{"compound": "TaRu2P2", "space_group": "P-3m1", "method": "SevenNet-l3i5 (machine-learned potential)", "bulk elastic modulus [GPa]": 220}
{"compound": "trigonal SrFeRuO₆", "space_group": "No. 162", "method": "SevenNet-0 (machine-learned potential)", "aggregate shear-wave velocity V_S [km/s]": 2.038, "Debye temperature (elastic) [K]": 285.1}
{"compound": "cubic NbZrAl₄", "space_group": "No. 216", "method": "r²SCAN", "computed E_gap [eV]": 0.0}
{"compound": "C2H4N2Te2", "space_group": "P21/c", "method": "rVV10", "enthalpy of formation [eV per atom]": 0.2}
{"compound": "hexagonal MnNi₆Zn", "space_group": "No. 187", "system": "uniaxial [1-100] strain of -2.4%", "method": "OFR2", "computed E_gap [eV]": 0.0}
{"compound": "cubic Sr₂ZrTaO₆", "space_group": "No. 225", "method": "GGA-PBEsol", "enthalpy of formation [eV per atom]": -3.1}
{"compound": "Pb8S5SeTe2", "space_group": "P2/m", "method": "GGA-PBEsol", "atomic volume [Å³ per atom]": 28}
{"compound": "rhombohedral Pd₃Cu₂In₂", "space_group": "No. 166", "system": "(0001)-plane biaxial strain: +1%", "method": "SevenNet-0 (machine-learned potential)", "total energy per atom referenced to zero strain [meV per atom]": 2.282, "average in-plane normal stress (+ tensile, − compressive) [GPa]": 2.204}
{"compound": "ZrSi2", "space_group": "Cmcm", "system": "+2.25% uniaxial strain along [100]", "measured": "unstrained ZrSi2 (Cmcm): refractive index = 3.544", "method": "GGA-PBEsol", "R at 589 nm [%]": 54.38, "n(589 nm)": 4.385, "k at 589 nm": 3.075, "n(193 nm)": 1.471, "k at 193 nm": 3.028}
{"compound": "hexagonal ZrMn₆GaPb₅", "space_group": "No. 187", "system": "at the lattice parameters of ZrMn₆GaGe₅", "method": "HSE06", "computed E_gap [eV]": 0.0}
{"compound": "orthorhombic Ag₂PdO₂", "space_group": "No. 71", "method": "r²SCAN", "wavenumber of the lowest-lying optical phonon at the Brillouin zone centre (negative if imaginary) [cm⁻¹]": 34.14}
{"compound": "AgTaO3", "space_group": "Pm-3m", "method": "GGA-PBEsol", "hole effective mass (harmonic mean over directions) [m_e]": 1.670, "isotropic shear modulus μ (Hill approximation) [GPa]": 91.64, "polycrystalline Young's modulus (Hill) [GPa]": 241.6, "C11 [GPa]": 453.6, "C12 [GPa]": 105.6}